{"compound": "cesium tetrachlorogallate", "space_group": "No. 82", "method": "r2SCAN+rVV10", "total magnetic moment per atom [μB per atom]": 0.00}
{"compound": "Hf2W2SiH5", "space_group": "P4/nmm", "method": "r2SCAN", "total magnetic moment per atom [μB per atom]": 0.00}
{"compound": "WK2F7", "space_group": "No. 1", "method": "r2SCAN+U", "remark": "the magnetic order is undecided", "total magnetic moment per atom [μB per atom]": 0.10}
{"compound": "LiCoGaH5", "space_group": "P21/m", "method": "r2SCAN", "total magnetic moment per atom [μB per atom]": 0.00}
{"compound": "PbPd6La", "space_group": "No. 225", "method": "r2SCAN", "total magnetic moment per atom [μB per atom]": 0.00}
{"compound": "bromine", "space_group": "No. 64", "method": "r2SCAN+D3", "total magnetic moment per atom [μB per atom]": 0.00}
{"compound": "U3IrPt2Sn3", "space_group": "P-62m", "method": "PBE", "total magnetic moment per atom [μB per atom]": 0.88}
{"compound": "Ba2ZrO3(O2)", "space_group": "Cm", "method": "HSE06", "total magnetic moment per atom [μB per atom]": 0.00}
{"compound": "Al2BeSe4", "space_group": "No. 82", "method": "PBE", "total magnetic moment per atom [μB per atom]": 0.00}
{"compound": "PrRhTe", "space_group": "I41md", "method": "r2SCAN", "remark": "4f moments left out", "total magnetic moment per atom [μB per atom]": 0.00}
{"compound": "VMnCuO4", "space_group": "No. 74", "method": "r2SCAN+U", "total magnetic moment per atom [μB per atom]": 0.71}
{"compound": "HgRb3F5", "space_group": "No. 123", "method": "r2SCAN", "total magnetic moment per atom [μB per atom]": 0.00}
{"compound": "SnTi2Mg", "space_group": "No. 225", "method": "r2SCAN", "total magnetic moment per atom [μB per atom]": 0.00}
{"compound": "KCaBi", "space_group": "Pnma", "method": "r2SCAN", "total magnetic moment per atom [μB per atom]": 0.00}
{"compound": "LaAsO4", "space_group": "I41/amd", "method": "r2SCAN", "total magnetic moment per atom [μB per atom]": 0.00}
{"compound": "Ta2BaCs2O7", "space_group": "No. 139", "method": "r2SCAN", "total magnetic moment per atom [μB per atom]": 0.00}